| Formula | Symmetry | lab value | Functional | Result |
|---|---|---|---|---|
| orthorhombic ZrTh2O6 | Fmm2 | - | hybrid DFT (HSE06) | atomic volume 13.4 Å^3/atom |
| cubic HgPbCs2F6 | Fm-3m | - | r2SCAN+rVV10 | calculated band gap 2.51 eV |
| tetragonal CrGd2O6 | I-42m | - | DFT (r2SCAN) | maximum atomic magnetic moment μ_max 6.86 Bohr magnetons; spontaneous magnetization 0.00 T; E(lowest non-FM order) − E(FM) -4 meV per magnetic atom |
| triclinic MnCoYLaO6 | P-1 | - | DFT (r2SCAN) | ΔEf -2.82 eV atom⁻¹ |
| hexagonal FeNbGe | P-62m | - | DFT (r2SCAN) | ρ 8.36 g cm⁻³; ΔE vs. competing phases 9 meV/atom; cohesive energy 5.34 eV atom⁻¹; density of states at the Fermi level 0.52 per eV per atom |
| trigonal HfLi2P2 | P-3m1 | - | DFT (r2SCAN) | rigidity modulus 57 GPa; elastic modulus 134 GPa |
| monoclinic K3RbCl5 | C2/m | - | r2SCAN+rVV10 | ΔEf -2.02 eV atom⁻¹ |
| CrNiP | P-62m | - | DFT (r2SCAN) | atomic volume 11.9 Å^3/atom |
| hexagonal PbLiF3 | P63 | - | r2SCAN+rVV10 | atomic volume 12.2 Å^3/atom |
| orthorhombic SnAg2K2Se4 | Ibam | - | DFT (r2SCAN) | magnetic moment per atom 0.00 μ_B/atom |
| tetragonal PdCoMn2N | P4/mmm | - | DFT (r2SCAN) | maximum atomic magnetic moment μ_max 3.38 Bohr magnetons; spontaneous magnetization 1.83 T; magnitude of the spin polarization at the Fermi level 26 %; E(lowest non-FM order) − E(FM) 24 meV per magnetic atom |
| monoclinic CrLi2Cl4 | C2/m | - | DFT (PBE) | maximum atomic magnetic moment μ_max 3.34 Bohr magnetons; spontaneous magnetization 0.00 T; E(lowest non-FM order) − E(FM) -19 meV per magnetic atom |
| orthorhombic Ru3TiZr2As3 | Amm2 | - | DFT (r2SCAN) | ΔEf -0.89 eV atom⁻¹ |
| hexagonal NbNaTe2 | P63/mmc | - | DFT (PBEsol) | ρ 6.24 g cm⁻³ |
| ZrSi2 | Fddd | ZrSi2 (orthorhombic, Cmcm): Young's modulus 234.8 GPa | DFT (PBE) | rigidity modulus 96 GPa; elastic modulus 231 GPa |
| orthorhombic Al2Sr2O5 | Ima2 | - | DFT (r2SCAN) | calculated band gap 3.57 eV |